Task: estimate the transition-state theory on HSE06-D3(BJ)//r2SCAN+rVV10 result for the reaction O-[C6H11]* + Hf(NMe2)4 → O-Hf(NMe2)3* + [C6H11]NMe2 (Hf(NMe2)4 = tetrakis(dimethylamido)hafnium) at a full inhibitor layer of 3-hexyne (bound by hexyne + H* → C6H11*; 2.8 per nm²), less one molecule per cell, on Cu₂O(100) model of the Cu native oxide, with 5.6 bridging OH sites per nm² (10 Pa gas pressure, 1.43 nm² cell) (remark: not checked against measurements; an unconfirmed saddle; other bonds change too; the separated products may be too high; with estimated vibrations).
Answer: log10(net TOF / s⁻¹) at 150 °C, without competing reactions -20.6, log10(net TOF / s⁻¹) at 250 °C, without competing reactions -17.9 and log10(net TOF / s⁻¹) at 350 °C, without competing reactions -16.1

Task: estimate the ωB97M-V//ωB97X-D3(BJ) result for the gas-phase dissociation Zr(OtBu)3 → Zr(OtBu)2 + OtBu (remark: not checked against measurements; spin-contaminated).
Answer: bond dissociation energy D_0 5.23 eV

Q: What does DFT (LDA) give for antipolar orthorhombic (Pbca) HfO2 (clamped to the polar phase's (011) plane at -2% biaxial strain, in its own lowest orientation) (remark: not checked against measurements)?
A: The min(apc, bpc, cpc) is 4.957 Å, the intermediate pseudocubic lattice parameter is 4.993 Å and the length of the longest pseudocubic cell edge is 5.079 Å.

Task: estimate the ωB97M(2)//PBE0-D3(BJ) result for the gas-phase reaction Te(nPr)Cl → TeCl + nPr (remark: spin-orbit coupling is treated only roughly).
Answer: bond dissociation enthalpy, ΔH_298 224.7 kJ/mol

Task: estimate the scalar-relativistic MP2 result for the Se + Sb system (two neutral atoms in free space) (lowest electronic state obtained, classical binary collision, repulsive part of the potential only, energy in the centre-of-mass frame) (remark: not checked against measurements).
Answer: σm at 100 eV 4.90 Å² and σm at 300 eV 3.09 Å²

Task: estimate the r2SCAN-D4//PBE0-D3(BJ) result for the gas-phase reaction MgF2 + H2O → MgF(OH) + HF (remark: not checked against measurements).
Answer: ΔH_298K for the reaction 58.0 kJ/mol

Q: What does rev-vdW-DF2 give for SiF₂ on the Si-terminated (110) surface of Mo₅Si₃?
A: The shortest Si-Mo distance (adsorbate Si, surface Mo) is 2.51 Å and the internal F-Si bond length of the adsorbate is 1.62 Å.

Q: What does binary-encounter-Bethe (BEB) theory on Hartree-Fock orbitals with an ωB97M-V threshold give for gaseous Mo(Me-amd)2 (name: bis(N,N'-dimethylacetamidinato)molybdenum) (remark: not checked against measurements; Hartree-Fock's electronic state may differ from DFT's)?
A: The ionization rate constant Kiz for Maxwellian electrons at Te = 2 eV is 1.9e-15 m³/s, the ionization rate constant Kiz for Maxwellian electrons at Te = 3 eV is 1e-14 m³/s, the ionization rate constant Kiz for Maxwellian electrons at Te = 5 eV is 5.2e-14 m³/s and the ionization rate constant Kiz for Maxwellian electrons at Te = 10 eV is 2.4e-13 m³/s.